DFT (r2SCAN) predicts that LaRu3Si2 (P6/mmm) (r2SCAN structure) has a ballistic conductance per area (across the (0001) plane) of 0.287 ×10¹⁵ S/m², a ballistic conductance per area (across the (10-10) plane) of 0.159 ×10¹⁵ S/m², a ballistic conductance per area (across the (11-20) plane) of 0.157 ×10¹⁵ S/m² and a ballistic conductance per area (across the (10-11) plane) of 0.273 ×10¹⁵ S/m². DFT (r2SCAN) predicts that AuScSi (P$\bar{6}$m2) (r2SCAN structure) has a ballistic conductance per area (across the (0001) plane) of 0.0603 ×10¹⁵ S/m², a ballistic conductance per area (across the (10-10) plane) of 0.0668 ×10¹⁵ S/m², a ballistic conductance per area (across the (11-20) plane) of 0.0668 ×10¹⁵ S/m² and a ballistic conductance per area (across the (10-11) plane) of 0.0690 ×10¹⁵ S/m². RPBE predicts that LuPt2Si2 (I4/mmm) (remark: not checked against measurements; the lattice has imaginary phonons at 295 K in one or more functionals) has a ballistic conductance per area (across the (001) plane) of 0.707 ×10¹⁵ S/m², a ballistic conductance per area (across the (100) plane) of 0.616 ×10¹⁵ S/m², a ballistic conductance per area (across the (110) plane) of 0.610 ×10¹⁵ S/m², a ballistic conductance per area (across the (101) plane) of 0.645 ×10¹⁵ S/m², a ballistic conductance per area (across the (111) plane) of 0.628 ×10¹⁵ S/m² and a ballistic conductance per area (mean over all planes) of 0.660 ×10¹⁵ S/m². r²SCAN + SOC predicts that NiPTa (Pnma) (r2SCAN structure, axes b < a < c) has a ballistic conductance per area (across the (001) plane) of 0.121 ×10¹⁵ S/m², a ballistic conductance per area (across the (100) plane) of 0.110 ×10¹⁵ S/m², a ballistic conductance per area (across the (010) plane) of 0.115 ×10¹⁵ S/m², a ballistic conductance per area (across the (110) plane) of 0.117 ×10¹⁵ S/m², a ballistic conductance per area (across the (101) plane) of 0.122 ×10¹⁵ S/m² and a ballistic conductance per area (across the (011) plane) of 0.118 ×10¹⁵ S/m². DFT-PBEsol predicts that GeNiSr (Pnma) (r2SCAN structure, axes b < a < c) has a ballistic conductance per area (across the (111) plane) of 0.327 ×10¹⁵ S/m². DFT (r2SCAN) predicts that SnYZn (P6$_{3}$/mmc) (r2SCAN structure) has a ballistic conductance per area (across the (0001) plane) of 0.0937 ×10¹⁵ S/m², a ballistic conductance per area (across the (10-10) plane) of 0.147 ×10¹⁵ S/m², a ballistic conductance per area (across the (11-20) plane) of 0.147 ×10¹⁵ S/m² and a ballistic conductance per area (across the (10-11) plane) of 0.146 ×10¹⁵ S/m². DFT-PBEsol gives Y2B3C2 (Cmmm) (r2SCAN structure, axes a < c < b) a ballistic conductance per area (across the (111) plane) of 0.523 ×10¹⁵ S/m². hybrid DFT (HSE06) gives MnP-type MoAs (Pnma) (r2SCAN structure, axes b < a < c) a ballistic conductance per area (across the (001) plane) of 0.272 ×10¹⁵ S/m², a ballistic conductance per area (across the (100) plane) of 0.407 ×10¹⁵ S/m², a ballistic conductance per area (across the (010) plane) of 0.370 ×10¹⁵ S/m², a ballistic conductance per area (across the (110) plane) of 0.380 ×10¹⁵ S/m², a ballistic conductance per area (across the (101) plane) of 0.354 ×10¹⁵ S/m² and a ballistic conductance per area (across the (011) plane) of 0.358 ×10¹⁵ S/m². LAK gives AlMgSi (Pnma) (r2SCAN structure, axes b < a < c) a ballistic conductance per area (across the (111) plane) of 0.554 ×10¹⁵ S/m². r²SCAN + SOC gives GeN$_{2}$Sr$_{2}$ (Cmce) (r2SCAN structure, axes a < b < c) (remark: its Fermi surface is small, so slight doping could change this greatly) a ballistic conductance per area (across the (001) plane) of 0.0192 ×10¹⁵ S/m², a ballistic conductance per area (across the (100) plane) of 0.0348 ×10¹⁵ S/m², a ballistic conductance per area (across the (010) plane) of 0.00869 ×10¹⁵ S/m², a ballistic conductance per area (across the (110) plane) of 0.0317 ×10¹⁵ S/m², a ballistic conductance per area (across the (101) plane) of 0.0329 ×10¹⁵ S/m² and a ballistic conductance per area (across the (011) plane) of 0.0152 ×10¹⁵ S/m². DFT (r2SCAN) gives IrSiY (Pnma) (r2SCAN structure, axes b < a < c) a ballistic conductance per area (across the (111) plane) of 0.289 ×10¹⁵ S/m². LAK predicts that Ga$_{3}$Nb$_{5}$ (I4/mcm) (r2SCAN structure) has a ballistic conductance per area (across the (001) plane) of 0.437 ×10¹⁵ S/m², a ballistic conductance per area (across the (100) plane) of 0.252 ×10¹⁵ S/m², a ballistic conductance per area (across the (110) plane) of 0.254 ×10¹⁵ S/m², a ballistic conductance per area (across the (101) plane) of 0.423 ×10¹⁵ S/m² and a ballistic conductance per area (across the (111) plane) of 0.408 ×10¹⁵ S/m². DFT-PBEsol predicts that cubic Laves phase Ir$_{2}$Y (r2SCAN structure) has a ballistic conductance per area (across the (001) plane) of 0.310 ×10¹⁵ S/m², a ballistic conductance per area (across the (110) plane) of 0.295 ×10¹⁵ S/m² and a ballistic conductance per area (across the (111) plane) of 0.295 ×10¹⁵ S/m². DFT-PBEsol predicts that Hf$_{3}$Te$_{2}$ (I4/mmm) (r2SCAN structure) (remark: without dispersion, so weakly bound layers or chains may lie too far apart) has a ballistic conductance per area (across the (001) plane) of 0.0715 ×10¹⁵ S/m², a ballistic conductance per area (across the (100) plane) of 0.344 ×10¹⁵ S/m², a ballistic conductance per area (across the (110) plane) of 0.335 ×10¹⁵ S/m², a ballistic conductance per area (across the (101) plane) of 0.338 ×10¹⁵ S/m² and a ballistic conductance per area (across the (111) plane) of 0.332 ×10¹⁵ S/m². LAK gives Al$_{3}$CuLa (I4mm) (r2SCAN structure) a ballistic conductance per area (across the (001) plane) of 0.325 ×10¹⁵ S/m², a ballistic conductance per area (across the (100) plane) of 0.396 ×10¹⁵ S/m², a ballistic conductance per area (across the (110) plane) of 0.367 ×10¹⁵ S/m², a ballistic conductance per area (across the (101) plane) of 0.396 ×10¹⁵ S/m² and a ballistic conductance per area (across the (111) plane) of 0.370 ×10¹⁵ S/m². LAK gives InNi$_{2}$Y$_{2}$ (Cmmm) (r2SCAN structure, axes c < a < b) a ballistic conductance per area (across the (111) plane) of 0.627 ×10¹⁵ S/m². LAK predicts that C49 Si$_{2}$Zr (remark: not checked against measurements) has a ballistic conductance per area (across the (111) plane) of 0.340 ×10¹⁵ S/m² and a ballistic conductance per area (mean over all planes) of 0.309 ×10¹⁵ S/m². DFT-PBEsol gives AgSiY (P$\bar{6}$2m) (r2SCAN structure) a ballistic conductance per area (across the (0001) plane) of 0.126 ×10¹⁵ S/m², a ballistic conductance per area (across the (10-10) plane) of 0.0785 ×10¹⁵ S/m², a ballistic conductance per area (across the (11-20) plane) of 0.0770 ×10¹⁵ S/m² and a ballistic conductance per area (across the (10-11) plane) of 0.117 ×10¹⁵ S/m². r²SCAN + SOC predicts that Sr10Al4Si6O (Immm) (r2SCAN structure, axes a < b < c) has a ballistic conductance per area (across the (001) plane) of 0.0158 ×10¹⁵ S/m², a ballistic conductance per area (across the (100) plane) of 0.128 ×10¹⁵ S/m², a ballistic conductance per area (across the (010) plane) of 0.0128 ×10¹⁵ S/m², a ballistic conductance per area (across the (110) plane) of 0.120 ×10¹⁵ S/m², a ballistic conductance per area (across the (101) plane) of 0.124 ×10¹⁵ S/m² and a ballistic conductance per area (across the (011) plane) of 0.0149 ×10¹⁵ S/m². LAK gives famatinite-type AsCu$_{3}$Se$_{4}$ (r2SCAN structure) a ballistic conductance per area (across the (001) plane) of 0.101 ×10¹⁵ S/m², a ballistic conductance per area (across the (100) plane) of 0.111 ×10¹⁵ S/m², a ballistic conductance per area (across the (110) plane) of 0.113 ×10¹⁵ S/m², a ballistic conductance per area (across the (101) plane) of 0.109 ×10¹⁵ S/m² and a ballistic conductance per area (across the (111) plane) of 0.111 ×10¹⁵ S/m². DFT (r2SCAN) gives CoIn$_{5}$Y (P4/mmm) (r2SCAN structure) a ballistic conductance per area (across the (001) plane) of 0.302 ×10¹⁵ S/m², a ballistic conductance per area (across the (100) plane) of 0.404 ×10¹⁵ S/m², a ballistic conductance per area (across the (110) plane) of 0.441 ×10¹⁵ S/m², a ballistic conductance per area (across the (101) plane) of 0.397 ×10¹⁵ S/m² and a ballistic conductance per area (across the (111) plane) of 0.421 ×10¹⁵ S/m². hybrid DFT (HSE06) gives BaAl2Si2 (Cmcm) (r2SCAN structure, axes a < c < b) a ballistic conductance per area (across the (111) plane) of 0.134 ×10¹⁵ S/m². LAK gives CInNb$_{2}$ MAX phase (r2SCAN structure) a ballistic conductance per area (across the (0001) plane) of 0.365 ×10¹⁵ S/m², a ballistic conductance per area (across the (10-10) plane) of 0.556 ×10¹⁵ S/m², a ballistic conductance per area (across the (11-20) plane) of 0.548 ×10¹⁵ S/m² and a ballistic conductance per area (across the (10-11) plane) of 0.552 ×10¹⁵ S/m². hybrid DFT (HSE06) predicts that InLa$_{2}$Ni$_{2}$ (Pbam) (r2SCAN structure, axes c < a < b) has a ballistic conductance per area (across the (111) plane) of 0.388 ×10¹⁵ S/m². r²SCAN + SOC gives LuNi (Pnma) (r2SCAN structure, axes b < c < a) a ballistic conductance per area (across the (001) plane) of 0.367 ×10¹⁵ S/m², a ballistic conductance per area (across the (100) plane) of 0.524 ×10¹⁵ S/m², a ballistic conductance per area (across the (010) plane) of 0.616 ×10¹⁵ S/m², a ballistic conductance per area (across the (110) plane) of 0.628 ×10¹⁵ S/m², a ballistic conductance per area (across the (101) plane) of 0.439 ×10¹⁵ S/m² and a ballistic conductance per area (across the (011) plane) of 0.533 ×10¹⁵ S/m². r²SCAN + SOC predicts that Cu$_{5}$K$_{2}$Te$_{5}$ (Cmcm) (r2SCAN structure, axes a < b < c) (remark: without dispersion, so weakly bound layers or chains may lie too far apart) has a ballistic conductance per area (across the (111) plane) of 0.262 ×10¹⁵ S/m². r²SCAN + SOC gives Pd$_{3}$S$_{4}$Y (Pm$\bar{3}$n) (r2SCAN structure) a ballistic conductance per area (across the (001) plane) of 0.230 ×10¹⁵ S/m², a ballistic conductance per area (across the (110) plane) of 0.256 ×10¹⁵ S/m² and a ballistic conductance per area (across the (111) plane) of 0.272 ×10¹⁵ S/m². hybrid DFT (HSE06) predicts that CaPbPd (Pnma) (r2SCAN structure, axes b < a < c) has a ballistic conductance per area (across the (001) plane) of 0.387 ×10¹⁵ S/m², a ballistic conductance per area (across the (100) plane) of 0.303 ×10¹⁵ S/m², a ballistic conductance per area (across the (010) plane) of 0.369 ×10¹⁵ S/m², a ballistic conductance per area (across the (110) plane) of 0.352 ×10¹⁵ S/m², a ballistic conductance per area (across the (101) plane) of 0.364 ×10¹⁵ S/m² and a ballistic conductance per area (across the (011) plane) of 0.390 ×10¹⁵ S/m². hybrid DFT (HSE06) gives half-Heusler MgPtSb (r2SCAN structure) a ballistic conductance per area (across the (001) plane) of 0.654 ×10¹⁵ S/m², a ballistic conductance per area (across the (110) plane) of 0.638 ×10¹⁵ S/m² and a ballistic conductance per area (across the (111) plane) of 0.670 ×10¹⁵ S/m². hybrid DFT (HSE06) predicts that CaZn2 (Imma) (r2SCAN structure, axes a < b < c) has a ballistic conductance per area (across the (001) plane) of 0.514 ×10¹⁵ S/m², a ballistic conductance per area (across the (100) plane) of 0.540 ×10¹⁵ S/m², a ballistic conductance per area (across the (010) plane) of 0.484 ×10¹⁵ S/m², a ballistic conductance per area (across the (110) plane) of 0.519 ×10¹⁵ S/m², a ballistic conductance per area (across the (101) plane) of 0.533 ×10¹⁵ S/m² and a ballistic conductance per area (across the (011) plane) of 0.503 ×10¹⁵ S/m². LAK gives B19 MoIr (Pmma) (r2SCAN structure, axes b < a < c) a ballistic conductance per area (across the (111) plane) of 1.12 ×10¹⁵ S/m². DFT-PBEsol predicts that MoPt$_{2}$Si$_{3}$ (Pmc2$_{1}$) (r2SCAN structure, axes a < c < b) has a ballistic conductance per area (across the (111) plane) of 0.343 ×10¹⁵ S/m².